Compound & Symmetry & Theory & Remark & net magnetic moment μ [μ_B/atom] \\
\hline
Au$_{2}$InSn$_{2}$ & P6$_{3}$mc & r²SCAN & - & 0.00 \\
CaThTe$_{2}$ & R3m & HSEsol & - & 0.00 \\
ordered Ba$_{0.5}$Ca$_{0.5}$ & P4/mmm & r²SCAN & - & 0.00 \\
NaZnP & P4/nmm & r2SCANh & - & 0.00 \\
NdHfN$_{2}$ & R$\bar{3}$m & PBE & 4f moments left out & 0.00 \\
GdPt8 & R-3m & PBE & - & 0.77 \\
HfInB & P$\bar{3}$m1 & r²SCAN & - & 0.00 \\
MnCo$_{3}$Ge$_{2}$ & P$\bar{3}$m1 & r²SCAN & - & 1.01 \\
K$_{3}$Ti$_{2}$F$_{9}$ & C2 & r2SCAN+U & the magnetic order is undecided & 0.14 \\
Cs$_{2}$AuAs & Fm$\bar{3}$m & PBE & - & 0.50 \\
Ta2VFe3Sb3 & Imm2 & r2SCAN+rVV10 & - & 0.00 \\
RbDyZnTe$_{3}$ & Cmcm & PBE & 4f moments left out & 0.00 \\
VFe$_{2}$Ru & P4mm & r²SCAN & - & 1.21 \\
ScMgPdCu & P4/nmm & PBEsol & - & 0.00 \\
Cd$_{2}$FeO$_{4}$ & C2/c & r2SCAN+U & - & 0.00 \\
Er$_{2}$CoGe$_{2}$ & C2/m & r²SCAN & 4f moments left out & 0.00 \\
Y$_{3}$Os$_{8}$B$_{6}$ & Fmmm & r²SCAN & - & 0.00 \\
Na$_{6}$O(O$_{2}$)$_{2}$ & R3m & r²SCAN & - & 0.00 \\
Ba$_{2}$HfSe$_{4}$ & I4/mmm & r²SCAN & - & 0.00 \\
AlSi4C4N & R3m & r2SCANh & - & 0.00 \\
CsCaMg3P3 & Pmm2 & HSEsol & - & 0.00 \\
CsTi2Cl7 & P2/c & PBE & - & 0.00 \\
Mn$_{2}$HF$_{3}$ & P$\bar{4}$2$_{1}$m & r2SCAN+U & - & 0.00 \\
Na$_{3}$BO$_{3}$ & Pmmn & HSE06 & - & 0.00 \\
Cd$_{3}$BeS$_{4}$ & P6$_{3}$mc & r2SCAN+rVV10 & - & 0.00 \\
BaGe & P2$_{1}$2$_{1}$2$_{1}$ & PBE & - & 0.00 \\
Cs$_{3}$Sn$_{3}$SiCl$_{13}$ & Pm & HSEsol & - & 0.00 \\
NaPS$_{2}$ & R$\bar{3}$m & HSE06 & - & 0.00 \\
CuMn2O4 & I41/amd & r²SCAN & - & 0.00 \\
NaTi2VO6 & Cmcm & r2SCAN+rVV10 & - & 0.00 \\
Mg$_{2}$VB$_{6}$ & P6/mmm & PBE & - & 0.00 \\
Zr$_{4}$NiCu & I422 & r²SCAN & - & 0.00 \\